compound & symmetry & case & theory & remark & result \\
\hline
PdIr$_3$GeSi$_3$ & R3 & - & DFT (PBEsol) & - & volume 14 Å3/atom \\
C$_6$H$_8$N$_2$ & P2$_1$/c & at 1.5 GPa & r²SCAN+D3(BJ) & without LO-TO splitting & highest optical phonon frequency at Γ 3158 cm-1 \\